Calculated properties

According to BLYP, Co8Zr3Sc (space group R3m, No. 160) has a DOS near EF (about ±0.4 eV) of 1.242 states/eV per atom.
At the HSEsol level, TiZr6Bi (space group P3) shows a DOS near EF (about ±0.4 eV) of 1.076 states/eV per atom.
According to PBEsol, CrHf2Si2 (space group C2/m, No. 12) (ferromagnetic (010) planes stacked antiferromagnetically) has a DOS near EF (about ±0.4 eV) of 0.656 states/eV per atom, a maximum local spin moment of 0.831 Bohr magnetons and an energy relative to the FM-initialized state of -3.13 meV per Cr atom.
At the HSE06 level, Fe6PtPd (space group Cm) shows a DOS near EF (about ±0.4 eV) of 0.346 states/eV per atom, a spin polarisation near the Fermi level of -54.31 % and a maximum local spin moment of 3.235 Bohr magnetons.
According to PBEsol, VBaAs2O8 (space group C2/m, No. 12) (+0.5% equibiaxial strain in (001)) has a DOS near EF (about ±0.4 eV) of 0.223 states/eV per atom, a spin polarisation near the Fermi level of 95.84 %, a maximum local spin moment of 0.746 Bohr magnetons, an elastic strain energy of 0.255 meV per atom and an average in-plane normal stress (+ tensile, − compressive) of 0.733 GPa.
According to vdW-DF2, PtSbS (space group P213) (at 6 GPa) has a DOS near EF (about ±0.4 eV) of 0.452 states/eV per atom.
At the PBEsol level, Hg2Eu (space group P6/mmm, No. 191) shows a DOS near EF (about ±0.4 eV) of 2.094 states/eV per atom, a spin polarisation near the Fermi level of 74.89 %, a Hill shear modulus of 20.16 GPa, a Young's modulus (Voigt–Reuss–Hill average) of 52.93 GPa, a maximum local spin moment of 6.851 Bohr magnetons and a Poisson's ratio (Voigt–Reuss–Hill average) of 0.313.
According to PBEsol, Pt3Co7Fe2 (space group Cm, No. 8) (lattice fixed to that of Fe2Co7Ni3) has a DOS near EF (about ±0.4 eV) of 1.154 states/eV per atom, a spin polarisation near the Fermi level of -9.93 % and a maximum local spin moment of 2.304 Bohr magnetons.